formula  system  functional  remark  initial-state O 1s core-level shift (CLS) from the mean O binding energy in the defect-free film [eV]  O 1s binding energy shift in the initial-state approximation, relative to the same atom without the defect [eV]
amorphous InGaZnO4  O atom (bonded to 1 Ga and 3 Zn; 3.10 Å from the defect) at interstitial H (charge +1; as a hydroxyl; nearest metals Zn at 2.5 Å, Zn at 2.5 Å, In at 2.6 Å, Zn at 2.7 Å and Ga at 3.1 Å)  r²SCAN  not checked against measurements; a learned potential made the glass; includes a lasting rearrangement of the glass; without the cell's charged background, about 0.2 eV higher per unit of positive charge; with the core hole its sign may differ  0.78  0.07